Relaxed structures from a DFT study of these cases:
- HfCl4 adsorbed on a full inhibitor layer of (dimethylamino)trimethylsilane (bound by SiMe3(NMe2) + H* → SiC3H9* + C2H7N; 2.8 per nm²) on hydroxylated wurtzite ZnO(0001), with 5.6 bridging OH per nm²
- the reaction O-[C3H9Si]* + HfCl4 → O-HfCl3* + [C3H9Si]Cl at a full inhibitor layer of (dimethylamino)trimethylsilane (bound by SiMe3(NMe2) + H* → SiC3H9* + C2H7N; 2.8 per nm²) on hydroxylated wurtzite ZnO(0001), with 5.6 bridging OH per nm²
- the reaction O-H* + HfCl4 → O-HfCl3* + HCl at a full inhibitor layer of (dimethylamino)trimethylsilane (bound by SiMe3(NMe2) + H* → SiC3H9* + C2H7N; 2.8 per nm²) on hydroxylated wurtzite ZnO(0001), with 5.6 bridging OH per nm²
- the reaction HfCl4 → HfCl3* + Cl* at a full inhibitor layer of (dimethylamino)trimethylsilane (bound by SiMe3(NMe2) + H* → SiC3H9* + C2H7N; 2.8 per nm²) on hydroxylated wurtzite ZnO(0001), with 5.6 bridging OH per nm²
- HfCl4 adsorbed on a full inhibitor layer of (dimethylamino)trimethylsilane (bound by SiMe3(NMe2) + H* → SiC3H9* + C2H7N; 2.8 per nm²), less one molecule per cell, on hydroxylated wurtzite ZnO(0001), with 5.6 bridging OH per nm²
- the reaction HfCl4 → HfCl3* + Cl* at a full inhibitor layer of (dimethylamino)trimethylsilane (bound by SiMe3(NMe2) + H* → SiC3H9* + C2H7N; 2.8 per nm²), less one molecule per cell, on hydroxylated wurtzite ZnO(0001), with 5.6 bridging OH per nm²
- the reaction O-H* + HfCl4 → O-HfCl3* + HCl at a full inhibitor layer of (dimethylamino)trimethylsilane (bound by SiMe3(NMe2) + H* → SiC3H9* + C2H7N; 2.8 per nm²), less one molecule per cell, on hydroxylated wurtzite ZnO(0001), with 5.6 bridging OH per nm²
- the reaction O-[C3H9Si]* + HfCl4 → O-HfCl3* + [C3H9Si]Cl at a full inhibitor layer of (dimethylamino)trimethylsilane (bound by SiMe3(NMe2) + H* → SiC3H9* + C2H7N; 2.8 per nm²), less one molecule per cell, on hydroxylated wurtzite ZnO(0001), with 5.6 bridging OH per nm²

They can include metastable forms and reference structures, such as a clean host or a free molecule. Learned potentials proposed many of the starting structures, and made any amorphous part.

A slab (C12Cl4H48HfO72Si4Zn64), relaxed in r2SCAN+rVV10 with the first 72 atoms held:
205
Lattice="12.9027 0 0 -6.4513 11.174 0 0 0 32.5" pbc="T T F"
H -0.041 1.796 6
H 6.411 1.796 6
H -1.653 4.59 6
H 4.798 4.59 6
H -3.266 7.383 6
H 3.185 7.383 6
H -4.879 10.177 6
H 1.572 10.177 6
O -0.044 1.796 6.964
O 3.194 1.811 6.997
O 6.407 1.796 6.964
O 9.645 1.811 6.997
O -1.657 4.589 6.964
O 1.581 4.605 6.997
O 4.794 4.589 6.964
O 8.033 4.605 6.997
O -3.27 7.383 6.964
O -0.032 7.398 6.997
O 3.182 7.383 6.964
O 6.42 7.398 6.997
O -4.883 10.176 6.964
O -1.644 10.192 6.997
O 1.569 10.176 6.964
O 4.807 10.192 6.997
Zn 4.696 0.817 7.592
Zn 11.148 0.817 7.592
Zn 1.662 0.919 7.625
Zn 8.113 0.919 7.625
Zn 3.084 3.61 7.592
Zn 9.535 3.61 7.592
Zn 0.049 3.712 7.625
Zn 6.5 3.712 7.625
Zn 1.471 6.404 7.592
Zn 7.922 6.404 7.592
Zn -1.564 6.506 7.625
Zn 4.887 6.506 7.625
Zn -0.142 9.197 7.592
Zn 6.309 9.197 7.592
Zn -3.177 9.299 7.625
Zn 3.275 9.299 7.625
O 1.54 0.836 9.559
O 7.991 0.836 9.559
O 4.808 0.884 9.586
O 11.26 0.884 9.586
O -0.073 3.629 9.559
O 6.379 3.629 9.559
O 3.196 3.677 9.586
O 9.647 3.677 9.586
O -1.686 6.423 9.559
O 4.766 6.423 9.559
O 1.583 6.471 9.586
O 8.034 6.471 9.586
O -3.298 9.216 9.559
O 3.153 9.216 9.559
O -0.03 9.264 9.586
O 6.421 9.264 9.586
Zn 3.163 1.796 10.166
Zn 9.615 1.796 10.166
Zn 1.551 4.59 10.166
Zn 8.002 4.59 10.166
Zn -0.062 7.383 10.166
Zn 6.389 7.383 10.166
Zn -1.675 10.177 10.166
Zn 4.776 10.177 10.166
Zn -0.034 1.787 10.272
Zn 6.417 1.787 10.272
Zn -1.647 4.58 10.272
Zn 4.804 4.58 10.272
Zn -3.26 7.374 10.272
Zn 3.191 7.374 10.272
Zn -4.873 10.168 10.272
Zn 1.578 10.168 10.272
O 3.142 1.761 12.142
O 9.587 1.774 12.12
O 8.012 4.58 12.104
O 6.344 7.349 12.123
O -1.687 10.129 12.146
O 4.729 10.135 12.125
O -0.022 1.786 12.223
O 6.419 1.786 12.228
O -1.644 4.634 12.213
O 1.487 4.589 12.162
O 4.807 4.605 12.225
O -3.237 7.384 12.203
O -0.081 7.37 12.153
O -4.884 10.211 12.214
O 3.193 7.368 12.253
O 1.589 10.178 12.256
Zn 4.765 0.824 12.724
Zn 11.217 0.841 12.7
Zn 3.137 3.648 12.66
Zn 9.634 3.651 12.71
Zn 8.007 6.46 12.686
Zn 6.383 9.231 12.693
Zn 6.445 3.671 12.805
Zn 1.524 6.467 12.802
Zn -0.061 9.22 12.794
Zn 8.039 0.873 12.917
Zn -0.111 3.631 12.904
Zn -3.306 9.227 12.882
Zn 3.188 9.223 12.938
Zn 1.568 0.866 12.978
Zn -1.656 6.471 12.983
Zn 4.803 6.454 12.953
O 11.152 0.798 14.619
O 9.621 3.616 14.624
O 3.115 3.693 14.605
O 7.971 6.442 14.595
O 6.338 9.185 14.611
O 4.8 0.779 14.685
O 6.515 3.706 14.777
O 1.529 6.475 14.789
O -3.361 9.221 14.829
O -0.028 9.235 14.766
O 8.011 0.936 14.929
O -0.162 3.603 14.891
O -1.654 6.508 14.946
O 1.616 0.915 14.963
O 4.834 6.391 14.986
O 3.205 9.198 14.966
Zn 1.473 4.583 15.128
Zn 6.298 1.838 15.337
Zn 4.781 4.449 15.318
Zn 8.125 4.649 15.307
Zn -1.701 10.105 15.291
Zn 9.709 1.849 15.408
Zn 3.271 1.855 15.361
Zn 6.505 7.416 15.378
Zn 1.547 10.183 15.436
Zn 4.862 10.186 15.352
Zn -0.232 1.678 15.573
Zn -1.833 4.53 15.63
Zn -3.439 7.32 15.604
Zn 3.154 7.304 15.585
Zn -0.049 7.439 15.584
Zn -5.032 10.079 15.561
O 4.694 2.735 16.571
O 6.261 10.988 16.635
O 9.402 5.41 16.652
O 11.001 2.486 16.844
O 7.863 8.208 16.76
H 2.951 4.315 16.925
H 1.311 3.567 16.955
H -1.147 5.839 17.143
H 7.61 3.028 17.42
C 1.966 4.342 17.382
O 1.256 10.319 17.359
O 2.869 6.774 17.462
O 0.551 7.607 17.518
H 9.364 5.375 17.613
Cl -1.838 9.881 17.571
H 6.219 10.936 17.595
H 7.097 1.324 17.655
H 6.018 5.239 17.781
H 1.937 10.856 17.783
H 3.819 11.003 17.829
H -0.664 4.288 17.882
C 7.023 2.343 18.05
C -0.588 5.369 17.96
Si 1.211 6.034 18.025
H 5.262 7.35 17.965
Si 5.247 2.926 18.131
H 3.032 7.525 18.06
H 5.185 9.099 18.177
H 0.636 1.665 18.39
H 2.148 3.924 18.376
Si 7.532 8.269 18.387
Si 11.042 2.131 18.462
C 5.345 4.75 18.499
H 4.389 5.271 18.458
C 5.67 8.187 18.537
H -4.66 10.69 18.517
C 10.255 0.454 18.728
Hf 0.321 9.156 18.846
H -1.126 5.698 18.852
H 7.495 2.315 19.032
H 7.917 5.87 18.986
H 9.227 0.565 19.089
H 4.094 0.976 19.123
C -0.095 2.049 19.108
H 9.235 3.755 19.055
H -3.507 6.856 19.195
C -4.762 9.844 19.201
C 4.166 2.04 19.349
C 8.307 6.84 19.302
H 3.158 2.461 19.357
H 0.254 3.028 19.435
H 5.777 4.925 19.489
H 4.308 11.051 19.507
C 10.107 3.331 19.555
H 5.34 8.045 19.569
H -3.783 9.691 19.661
Cl 2.487 8.796 19.838
H -2.178 4.155 19.911
C 1.592 5.834 19.86
H -0.057 1.392 19.982
H -5.454 10.14 19.996
H 1.235 4.835 20.135
H 2.661 5.88 20.077
Cl 0.153 11.141 20.232
Cl -1.186 7.972 20.305
H 4.571 2.124 20.36
H 9.734 2.793 20.433
H 8.104 6.934 20.373
H 1.086 6.531 20.521

A slab (C12Cl3H47HfO72Si4Zn64), relaxed in r2SCAN+rVV10 with the first 72 atoms held:
203
Lattice="12.9027 0 0 -6.4513 11.174 0 0 0 32.5" pbc="T T F"
H -0.041 1.796 6
H 6.411 1.796 6
H -1.653 4.59 6
H 4.798 4.59 6
H -3.266 7.383 6
H 3.185 7.383 6
H -4.879 10.177 6
H 1.572 10.177 6
O -0.044 1.796 6.964
O 3.194 1.811 6.997
O 6.407 1.796 6.964
O 9.645 1.811 6.997
O -1.657 4.589 6.964
O 1.581 4.605 6.997
O 4.794 4.589 6.964
O 8.033 4.605 6.997
O -3.27 7.383 6.964
O -0.032 7.398 6.997
O 3.182 7.383 6.964
O 6.42 7.398 6.997
O -4.883 10.176 6.964
O -1.644 10.192 6.997
O 1.569 10.176 6.964
O 4.807 10.192 6.997
Zn 4.696 0.817 7.592
Zn 11.148 0.817 7.592
Zn 1.662 0.919 7.625
Zn 8.113 0.919 7.625
Zn 3.084 3.61 7.592
Zn 9.535 3.61 7.592
Zn 0.049 3.712 7.625
Zn 6.5 3.712 7.625
Zn 1.471 6.404 7.592
Zn 7.922 6.404 7.592
Zn -1.564 6.506 7.625
Zn 4.887 6.506 7.625
Zn -0.142 9.197 7.592
Zn 6.309 9.197 7.592
Zn -3.177 9.299 7.625
Zn 3.275 9.299 7.625
O 1.54 0.836 9.559
O 7.991 0.836 9.559
O 4.808 0.884 9.586
O 11.26 0.884 9.586
O -0.073 3.629 9.559
O 6.379 3.629 9.559
O 3.196 3.677 9.586
O 9.647 3.677 9.586
O -1.686 6.423 9.559
O 4.766 6.423 9.559
O 1.583 6.471 9.586
O 8.034 6.471 9.586
O -3.298 9.216 9.559
O 3.153 9.216 9.559
O -0.03 9.264 9.586
O 6.421 9.264 9.586
Zn 3.163 1.796 10.166
Zn 9.615 1.796 10.166
Zn 1.551 4.59 10.166
Zn 8.002 4.59 10.166
Zn -0.062 7.383 10.166
Zn 6.389 7.383 10.166
Zn -1.675 10.177 10.166
Zn 4.776 10.177 10.166
Zn -0.034 1.787 10.272
Zn 6.417 1.787 10.272
Zn -1.647 4.58 10.272
Zn 4.804 4.58 10.272
Zn -3.26 7.374 10.272
Zn 3.191 7.374 10.272
Zn -4.873 10.168 10.272
Zn 1.578 10.168 10.272
O 3.127 1.786 12.111
O 9.579 1.789 12.143
O 7.954 4.55 12.137
O 1.524 4.58 12.118
O -0.116 7.344 12.136
O 6.379 7.342 12.138
O 4.735 10.13 12.139
O -1.72 10.156 12.117
O -0.04 1.805 12.214
O 6.444 1.796 12.217
O 4.832 4.599 12.211
O 3.215 7.394 12.23
O -4.885 10.202 12.229
O 1.598 10.17 12.226
O -1.653 4.587 12.255
O -3.246 7.396 12.258
Zn 11.211 0.841 12.69
Zn 4.773 0.871 12.669
Zn 3.173 3.663 12.682
Zn 8.001 6.409 12.732
Zn 1.551 6.457 12.693
Zn -0.074 9.239 12.676
Zn 6.375 9.22 12.71
Zn 9.574 3.655 12.765
Zn 8.019 0.845 12.946
Zn 1.567 0.895 12.911
Zn -0.018 3.649 12.897
Zn -1.659 6.432 12.95
Zn 4.799 6.432 12.936
Zn -3.286 9.277 12.906
Zn 6.39 3.634 12.965
Zn 3.172 9.231 12.981
O 11.199 0.812 14.62
O 4.727 0.869 14.583
O 3.158 3.676 14.596
O 1.515 6.471 14.621
O -0.153 9.223 14.593
O 9.537 3.701 14.731
O 8.058 6.381 14.683
O 6.398 9.167 14.655
O 8.063 0.841 14.922
O 1.582 0.959 14.885
O 6.338 3.593 14.938
O 0.052 3.659 14.887
O 4.844 6.43 14.917
O -3.315 9.33 14.931
O -1.68 6.394 15.038
O 3.18 9.215 14.992
Zn 9.692 1.831 15.293
Zn 3.249 1.881 15.319
Zn 1.666 4.662 15.314
Zn 6.485 7.345 15.303
Zn 0.002 7.437 15.334
Zn -1.617 10.264 15.309
Zn -1.679 4.398 15.412
Zn -3.351 7.412 15.361
Zn 4.849 10.174 15.354
Zn 7.947 4.571 15.524
Zn -5.05 10.239 15.462
Zn -0.189 1.709 15.561
Zn 6.262 1.693 15.558
Zn 4.649 4.48 15.629
Zn 3.082 7.279 15.552
Zn 1.381 10.069 15.592
O 3.038 5.48 16.649
O 6.282 10.997 16.622
O -0.235 11.088 16.631
O 11.185 2.657 16.688
O 4.454 2.58 16.825
O 1.165 8.289 16.792
Cl 7.938 8.024 17.25
O 7.898 4.884 17.392
H -1.8 7.437 17.502
H 4.975 8.77 17.453
H -1.731 9.21 17.548
H 2.98 5.427 17.608
H 6.309 10.908 17.58
H -0.333 11.136 17.586
H 8.938 0.827 17.714
H 1.725 1.298 17.674
H -3.525 11.171 17.683
H 8.253 2.479 17.775
H 3.382 8.095 17.873
C -1.413 8.298 18.063
C 2.595 0.904 18.207
C 8.966 1.79 18.241
H 0.476 5.683 18.245
C 4.209 8.71 18.238
Si 3.997 2.152 18.349
Si 10.695 2.505 18.262
Si 0.447 8.163 18.267
H -2.443 4.975 18.432
H 3.815 9.713 18.414
H 2.405 3.967 18.938
H 11.571 0.294 19.049
H 6.342 1.576 19.035
Hf 7.534 5.75 19.009
C 0.784 6.459 18.954
H -1.933 8.274 19.023
C -2.108 4.164 19.086
O 5.778 6.574 19.079
H 1.158 10.435 19.066
H 2.255 0.58 19.196
H -0.077 1.544 19.166
H 1.847 6.321 19.16
H 5.231 0.197 19.264
C 5.334 1.285 19.333
C 11.757 1.345 19.274
H 8.613 1.611 19.26
C 3.374 3.626 19.316
H 4.086 4.458 19.29
H -1.078 4.38 19.376
C 1.056 9.435 19.493
Si 5.058 7.912 19.708
H 7.007 9.473 19.689
H 0.242 6.288 19.888
H 2.03 9.15 19.892
H 10.194 4.204 19.998
H 11.51 1.488 20.33
Cl -3.757 6.942 20.324
H 0.367 9.507 20.338
H 5.246 1.536 20.393
H 3.231 3.362 20.367
C 6.29 9.111 20.43
Cl 7.16 3.954 20.519
H 3.138 6.683 20.756
H 5.768 9.974 20.851
C 3.911 7.382 21.078
H 6.865 8.646 21.233
H 3.421 8.233 21.556
H 4.507 6.876 21.843

A slab (C12H48O72Si4Zn64), relaxed in r2SCAN+rVV10 with the first 72 atoms held:
200
Lattice="12.9027 0 0 -6.4513 11.174 0 0 0 27.5" pbc="T T F"
H -0.041 1.796 6
H 6.411 1.796 6
H -1.653 4.59 6
H 4.798 4.59 6
H -3.266 7.383 6
H 3.185 7.383 6
H -4.879 10.177 6
H 1.572 10.177 6
O -0.044 1.796 6.964
O 3.194 1.811 6.997
O 6.407 1.796 6.964
O 9.645 1.811 6.997
O -1.657 4.589 6.964
O 1.581 4.605 6.997
O 4.794 4.589 6.964
O 8.033 4.605 6.997
O -3.27 7.383 6.964
O -0.032 7.398 6.997
O 3.182 7.383 6.964
O 6.42 7.398 6.997
O -4.883 10.176 6.964
O -1.644 10.192 6.997
O 1.569 10.176 6.964
O 4.807 10.192 6.997
Zn 4.696 0.817 7.592
Zn 11.148 0.817 7.592
Zn 1.662 0.919 7.625
Zn 8.113 0.919 7.625
Zn 3.084 3.61 7.592
Zn 9.535 3.61 7.592
Zn 0.049 3.712 7.625
Zn 6.5 3.712 7.625
Zn 1.471 6.404 7.592
Zn 7.922 6.404 7.592
Zn -1.564 6.506 7.625
Zn 4.887 6.506 7.625
Zn -0.142 9.197 7.592
Zn 6.309 9.197 7.592
Zn -3.177 9.299 7.625
Zn 3.275 9.299 7.625
O 1.54 0.836 9.559
O 7.991 0.836 9.559
O 4.808 0.884 9.586
O 11.26 0.884 9.586
O -0.073 3.629 9.559
O 6.379 3.629 9.559
O 3.196 3.677 9.586
O 9.647 3.677 9.586
O -1.686 6.423 9.559
O 4.766 6.423 9.559
O 1.583 6.471 9.586
O 8.034 6.471 9.586
O -3.298 9.216 9.559
O 3.153 9.216 9.559
O -0.03 9.264 9.586
O 6.421 9.264 9.586
Zn 3.163 1.796 10.166
Zn 9.615 1.796 10.166
Zn 1.551 4.59 10.166
Zn 8.002 4.59 10.166
Zn -0.062 7.383 10.166
Zn 6.389 7.383 10.166
Zn -1.675 10.177 10.166
Zn 4.776 10.177 10.166
Zn -0.034 1.787 10.272
Zn 6.417 1.787 10.272
Zn -1.647 4.58 10.272
Zn 4.804 4.58 10.272
Zn -3.26 7.374 10.272
Zn 3.191 7.374 10.272
Zn -4.873 10.168 10.272
Zn 1.578 10.168 10.272
O 3.122 1.768 12.122
O 9.575 1.765 12.123
O 1.505 4.559 12.127
O 7.959 4.556 12.128
O -0.105 7.352 12.123
O 6.348 7.35 12.123
O -1.733 10.144 12.132
O 4.72 10.142 12.133
O -0.018 1.806 12.236
O 6.436 1.803 12.236
O -1.632 4.598 12.229
O 4.822 4.595 12.228
O -3.243 7.399 12.23
O 3.21 7.396 12.231
O -4.856 10.185 12.232
O 1.597 10.182 12.232
Zn 4.765 0.855 12.678
Zn 11.218 0.853 12.68
Zn 3.155 3.649 12.68
Zn 9.608 3.645 12.682
Zn 1.545 6.444 12.676
Zn 7.998 6.442 12.675
Zn -0.075 9.238 12.668
Zn 6.377 9.235 12.668
Zn 1.574 0.858 12.949
Zn -1.662 6.445 12.95
Zn 4.791 6.441 12.949
Zn 8.028 0.854 12.951
Zn -0.05 3.656 12.956
Zn 6.402 3.653 12.956
Zn -3.284 9.233 12.974
Zn 3.168 9.23 12.975
O 11.189 0.845 14.611
O 4.733 0.853 14.608
O 3.126 3.642 14.603
O 9.583 3.63 14.607
O 1.525 6.444 14.602
O 7.981 6.434 14.6
O -0.109 9.233 14.592
O 6.347 9.224 14.593
O 1.597 0.87 14.95
O 4.816 6.445 14.943
O -1.641 6.453 14.944
O 8.054 0.859 14.954
O -0.038 3.662 14.973
O 6.417 3.653 14.973
O -3.289 9.234 15.007
O 3.167 9.228 15.007
Zn 9.694 1.842 15.349
Zn 3.237 1.853 15.343
Zn 1.619 4.638 15.313
Zn 8.074 4.629 15.313
Zn 0.005 7.426 15.293
Zn 6.462 7.417 15.293
Zn -1.626 10.213 15.309
Zn 4.831 10.205 15.309
Zn -0.176 1.703 15.494
Zn 6.28 1.697 15.486
Zn -1.821 4.505 15.557
Zn 4.631 4.501 15.561
Zn -3.424 7.28 15.58
Zn 3.034 7.277 15.574
Zn -5.06 10.083 15.56
Zn 1.391 10.075 15.569
O 6.212 10.996 16.649
O 9.442 5.438 16.662
O 2.984 5.45 16.663
O -0.255 11.01 16.651
O 10.986 2.647 16.772
O 4.514 2.67 16.767
O 1.234 8.187 16.791
O 7.7 8.164 16.791
H 2.875 5.399 17.617
H 9.34 5.38 17.615
H 6.113 10.939 17.603
H -0.383 10.962 17.602
H -1.568 7.237 17.81
H 4.899 7.199 17.82
H 4.835 8.963 17.829
H -1.627 9.001 17.864
H 7.295 1.735 18.043
H 0.764 3.459 17.982
H 7.184 3.493 17.984
H 0.85 1.702 18.073
H 4.016 0.22 18.274
Si 4.919 2.541 18.343
C -1.192 8.119 18.345
Si 0.694 8.128 18.332
C 5.27 8.095 18.335
Si 7.156 8.111 18.331
H 10.691 0.15 18.449
Si 11.386 2.553 18.352
C 0.364 2.582 18.505
C 6.798 2.602 18.492
H 7.374 5.65 18.673
H 0.908 5.663 18.657
H -5.268 10.523 18.909
H 1.174 10.535 18.909
H 4.65 4.93 19.024
H -1.761 4.967 18.963
C 4.233 0.944 19.065
C 10.658 1.007 19.127
C 7.686 6.545 19.217
C 1.223 6.555 19.207
C -2.15 4.016 19.339
H 3.166 4.005 19.329
H 9.659 4.059 19.323
H 2.309 6.516 19.337
H 8.771 6.509 19.35
C -5.075 9.54 19.343
C 1.374 9.552 19.343
H 9.604 1.175 19.37
C 4.258 3.967 19.365
H -1.588 8.069 19.364
H 4.867 8.071 19.352
H -3.988 9.444 19.43
H 2.461 9.459 19.42
H 0.682 2.657 19.549
H 7.12 2.662 19.536
H 3.294 1.126 19.594
H 4.917 0.466 19.775
H 11.163 0.724 20.055
H 0.776 6.496 20.203
H 7.236 6.491 20.213
H -1.846 3.932 20.386
H 4.545 3.853 20.415
H -5.485 9.536 20.357
H 0.973 9.548 20.36

A slab (C12Cl4H48HfO72Si4Zn64), relaxed in r2SCAN+rVV10 with the first 72 atoms held:
205
Lattice="12.9027 0 0 -6.4513 11.174 0 0 0 32.5" pbc="T T F"
H -0.041 1.796 6
H 6.411 1.796 6
H -1.653 4.59 6
H 4.798 4.59 6
H -3.266 7.383 6
H 3.185 7.383 6
H -4.879 10.177 6
H 1.572 10.177 6
O -0.044 1.796 6.964
O 3.194 1.811 6.997
O 6.407 1.796 6.964
O 9.645 1.811 6.997
O -1.657 4.589 6.964
O 1.581 4.605 6.997
O 4.794 4.589 6.964
O 8.033 4.605 6.997
O -3.27 7.383 6.964
O -0.032 7.398 6.997
O 3.182 7.383 6.964
O 6.42 7.398 6.997
O -4.883 10.176 6.964
O -1.644 10.192 6.997
O 1.569 10.176 6.964
O 4.807 10.192 6.997
Zn 4.696 0.817 7.592
Zn 11.148 0.817 7.592
Zn 1.662 0.919 7.625
Zn 8.113 0.919 7.625
Zn 3.084 3.61 7.592
Zn 9.535 3.61 7.592
Zn 0.049 3.712 7.625
Zn 6.5 3.712 7.625
Zn 1.471 6.404 7.592
Zn 7.922 6.404 7.592
Zn -1.564 6.506 7.625
Zn 4.887 6.506 7.625
Zn -0.142 9.197 7.592
Zn 6.309 9.197 7.592
Zn -3.177 9.299 7.625
Zn 3.275 9.299 7.625
O 1.54 0.836 9.559
O 7.991 0.836 9.559
O 4.808 0.884 9.586
O 11.26 0.884 9.586
O -0.073 3.629 9.559
O 6.379 3.629 9.559
O 3.196 3.677 9.586
O 9.647 3.677 9.586
O -1.686 6.423 9.559
O 4.766 6.423 9.559
O 1.583 6.471 9.586
O 8.034 6.471 9.586
O -3.298 9.216 9.559
O 3.153 9.216 9.559
O -0.03 9.264 9.586
O 6.421 9.264 9.586
Zn 3.163 1.796 10.166
Zn 9.615 1.796 10.166
Zn 1.551 4.59 10.166
Zn 8.002 4.59 10.166
Zn -0.062 7.383 10.166
Zn 6.389 7.383 10.166
Zn -1.675 10.177 10.166
Zn 4.776 10.177 10.166
Zn -0.034 1.787 10.272
Zn 6.417 1.787 10.272
Zn -1.647 4.58 10.272
Zn 4.804 4.58 10.272
Zn -3.26 7.374 10.272
Zn 3.191 7.374 10.272
Zn -4.873 10.168 10.272
Zn 1.578 10.168 10.272
O 3.12 1.793 12.147
O 9.589 1.801 12.111
O 1.503 4.592 12.148
O 7.979 4.579 12.117
O -0.07 7.349 12.136
O 6.354 7.354 12.125
O -1.708 10.13 12.144
O 4.722 10.144 12.12
O -0.003 1.759 12.201
O 6.408 1.804 12.211
O -1.627 4.618 12.194
O -3.216 7.391 12.229
O -4.85 10.168 12.228
O 1.561 10.196 12.233
O 4.802 4.566 12.252
O 3.19 7.387 12.3
Zn 4.756 0.841 12.689
Zn 11.221 0.865 12.674
Zn 9.636 3.68 12.706
Zn 8.023 6.458 12.68
Zn 6.381 9.247 12.682
Zn 3.108 3.659 12.751
Zn 1.502 6.433 12.824
Zn -0.081 9.203 12.757
Zn 8.025 0.898 12.885
Zn -0.082 3.615 12.88
Zn 6.449 3.643 12.899
Zn 4.825 6.419 12.891
Zn 3.155 9.289 12.908
Zn 1.572 0.838 12.964
Zn -1.624 6.436 12.976
Zn -3.275 9.225 12.978
O 4.737 0.826 14.618
O 11.159 0.835 14.583
O 9.644 3.72 14.616
O 7.973 6.482 14.604
O 6.283 9.226 14.597
O 3.038 3.742 14.723
O -0.049 9.153 14.693
O 8.05 0.969 14.847
O -0.137 3.511 14.807
O 1.553 6.463 14.819
O 1.613 0.829 14.945
O 6.517 3.66 14.893
O -1.583 6.411 14.932
O 4.82 6.371 14.972
O -3.274 9.205 14.987
O 3.108 9.305 14.996
Zn 3.178 7.384 15.146
Zn 3.223 1.848 15.307
Zn 9.699 1.906 15.291
Zn 8.137 4.678 15.326
Zn 6.48 7.444 15.337
Zn -1.589 10.181 15.327
Zn 4.822 10.251 15.341
Zn 4.767 4.394 15.365
Zn 1.399 4.567 15.4
Zn 1.381 10.261 15.441
Zn -0.208 1.678 15.546
Zn 6.273 1.725 15.537
Zn -3.325 7.25 15.497
Zn -5.072 10.059 15.608
Zn -1.729 4.479 15.712
Zn -0.043 7.384 15.664
O 4.643 2.687 16.632
O -0.11 11.107 16.614
O 9.442 5.53 16.675
O 6.193 11.078 16.656
O 10.886 2.582 16.789
O 7.556 8.318 16.825
H 4.694 7.181 17.446
Cl 0.453 4.799 17.457
O 0.276 8.04 17.453
H 4.592 8.949 17.493
H 9.253 5.555 17.618
H -3.021 8.67 17.566
H -0.106 11.005 17.57
H 6.112 11.09 17.615
H 8.618 0.627 17.7
H -2.227 10.253 17.673
H 3.694 10.911 17.745
H 2.655 0.929 17.972
C 4.974 8.069 18.022
H 1.811 2.496 18.056
C 9.563 0.516 18.246
Si 4.277 2.764 18.242
H 5.106 5.086 18.245
C -2.348 9.285 18.17
Si 10.478 2.162 18.325
H 3.33 5.069 18.302
Si 6.832 8.194 18.295
H 8.429 3.582 18.434
C 2.634 1.906 18.471
H 7.284 5.753 18.537
H 1.441 7.342 18.486
C 4.235 4.579 18.674
Si -0.744 8.428 18.667
H 6.584 2.082 18.931
H -1.962 6.316 18.871
H -5.127 10.43 18.938
H 4.426 8.01 18.965
H -0.155 1.39 19.09
C 9.282 3.381 19.091
H -2.888 9.491 19.101
H 9.313 0.138 19.242
C 7.429 6.645 19.153
H 5.389 0.832 19.308
C 5.564 1.908 19.285
H 9.772 4.331 19.32
O 1.988 7.065 19.28
H 0.506 10.501 19.322
H 8.495 6.725 19.389
C 7.162 9.665 19.418
H 2.399 1.727 19.523
C -0.949 2.045 19.455
H -0.5 3.032 19.581
C -1.361 6.905 19.571
H 6.229 10.136 19.743
H 4.306 4.733 19.754
C 0.117 9.619 19.835
H -0.57 6.24 19.921
H 8.883 2.991 20.032
H 6.897 6.48 20.094
H 5.514 2.258 20.32
H 0.973 9.157 20.321
H -5.216 9.356 20.325
H 11.656 1.684 20.444
H -1.985 7.171 20.428
H -0.557 9.967 20.622
Hf 2.269 6.372 20.986
Cl 1.774 4.098 21.166
Cl 4.454 6.891 21.656
Cl 0.879 7.425 22.521
